DFT results

| formula | space group | system | method | remark | result |
|---|---|---|---|---|---|
| TiMoS2Te2 | P-6m2, #187 | substitutional indium on the molybdenum site (In_Mo), on 1 of 4 sublattice sites | vdW-DF-cx | doubtful: it includes the strain energy of another functional's geometry | substitution energy 3.25 eV |
| LaYInGa | F-43m | (110) surface, 7.9 Å film | rMS-RPBEl | - | average DOS within approximately ±0.2 eV of the Fermi level 1.188 states/eV per atom |
| YAgS2 | P3m1 | (11-20) surface, 6.0 Å film | vdW-DF3-opt1 | - | ionization potential (IP) 5.25 eV |
| Ca3Cu2Ga9 | C2/m, #12 | - | r²SCAN | - | average DOS within approximately ±0.4 eV of the Fermi level 0.229 states/eV per atom |
| Na3CoO2 | P42/mnm, #136 | - | r²SCAN+rVV10 | - | largest local magnetic moment (spin contribution) 1.757 μB |
| ScMnGe | P4/nmm, #129 | - | HSE06 | - | average DOS within approximately ±0.2 eV of the Fermi level 0.350 states/eV per atom; spin polarization P close to the Fermi level -56.40 %; largest local magnetic moment (spin contribution) 3.836 μB |
| Ta2NbSi2 | P4/mbm | - | HSE06 | doubtful: it includes the strain energy of another functional's geometry | enthalpy of formation -0.69 eV per atom |
| Mg4Rh7As6 | Im-3m | Cu substituting for Mg, 1 in 8 | AM05 | doubtful: it includes the strain energy of another functional's geometry | substitution energy 1.62 eV |
| (100)-oriented CaNiGe surface | P4/nmm, #129 | 8.3 Å thin film | SevenNet-0 (machine-learned potential) | - | γ_surf 0.73 J m-2 |
| Sr2Cu4AsSb3 | P-4m2, #115 | neutral copper monovacancy (V_Cu) (site 2 of 3), supercell size: 30 atoms, reference: pure elements | r²SCAN | - | defect formation energy 0.28 eV |
| cubic spinel cadmium indate | - | - | MACE-MPA-0 (machine-learned potential) | - | polycrystalline longitudinal sound velocity 5.248 km/s; speed of sound (shear waves, polycrystal) 2.559 km/s; θ_D from elastic constants 351.3 K |
| Cu2Sb2S5 | - | substitutional tin on the antimony site (Sn_Sb) in a sheet, on 1 of 8 sublattice sites | N12 | doubtful: the cells may differ in a second way, such as a distortion that only some of them made, so their differences needn't come from the stated change | average DOS within approximately ±0.4 eV of the Fermi level 0.539 states/eV per atom |
| (11-20)-oriented In5N3As2 surface | R-3m, #166 | 3.5 Å thin film | r²SCAN+D4 | doubtful: it includes the strain energy of another functional's geometry | γ_surf 0.44 J m-2 |
| V5Pd | C2/m | (010) surface, 9.1 Å film | HISS | - | average DOS within approximately ±0.2 eV of the Fermi level 0.640 states/eV per atom |
| Fr2Se3 | Cc | neutral He interstitial, 30-atom cell, Se-rich | optPBE-vdW | doubtful: it includes the strain energy of another functional's geometry | defect formation energy 0.26 eV |
| Ta19VMo12 | I4mm, #107 | - | PBEsol | - | average DOS within approximately ±0.4 eV of the Fermi level 0.882 states/eV per atom |